| Crystal | Space group | Method | Remark | Computed minimum direct energy gap [eV] |
|---|---|---|---|---|
| ordered Cd0.6Hg0.4Se0.2Te0.8 | #160 | DFT-r2SCAN | doubtful: the gap is so narrow that the bands may be crossed or inverted | 0.130 |
| NaSr2CsCl6 | R3 | LMBJ | - | 7.981 |